Calculated properties

With PBE, we obtain for CdMnSSe (No. 8) a harmonic average of the effective mass of holes over crystal directions of 0.211 m_0 and a maximum site-projected spin moment of 4.203 Bohr magnetons.